Compound & Symmetry & System & Functional & Remark & Result \\
\hline
c-Si & - & Sb–C defect pair (Sb(Si)–C(i)), charge +1, Cs symmetry, local vibrational mode: the 2nd highest of 3, mainly a stretch of Si-C & RPBE at r2SCAN's lattice & - & harmonic wavenumber (64-site cell, one k-point) 918 cm-1 \\
α-quartz SiO2 & P3221 & interstitial Si, charge +2, C1 symmetry, local vibrational mode: the highest of 3 found about its light atoms, mostly of atoms other than the defect's Si, in a phonon gap & RPBE at r2SCAN's lattice & its lab check passed, but had no case like this; further local modes may be missing & harmonic wavenumber 980 cm-1 \\
β-Si3N4(0001) covered with NH2 (6.0 nm⁻²) and NH (6.0 nm⁻²) & - & band of the wag of NH2 bonded to Hf and Si (mixed with the Si-N stretch of NH2 bonded to Hf and Si; the lower in wavenumber of 2 such; one mode per cell) at the reacting site after the step N-H* + Hf(OMe)4 → N-Hf(OMe)3* + MeOH, A_cell = 1.5 nm² & r2SCAN+rVV10 & such values missed their lab check in r2SCAN+rVV10; the product may have lower forms & harmonic wavenumber 778 cm-1 \\
(-111) facet of monoclinic HfO2 hydroxylated to 2.3 terminal and 2.3 bridging OH sites per nm² & - & band of the bend of OH bonded to Hf (one mode per cell) at the reacting site before the step O-H* + Hf(OMe)4 → O-Hf(OMe)3* + MeOH, A_cell = 1.3 nm² & rev-vdW-DF2 & such values missed their lab check in r2SCAN+rVV10 & harmonic wavenumber 682 cm-1 \\